DFT results

Task: estimate the r²SCAN+U result for LiCoPdO4 (lithium cobalt palladium oxide) [Imma].
Answer: shortest Co–O bond length 1.92 Å, shortest Li–O bond length 1.96 Å and shortest Pd–O bond length 2.00 Å

Q: What does r2SCAN meta-GGA give for MnNi2Cu intermetallic [P4/mmm]?
A: The shortest Ni–Cu bond length is 2.45 Å and the shortest Mn–Ni bond length is 2.49 Å.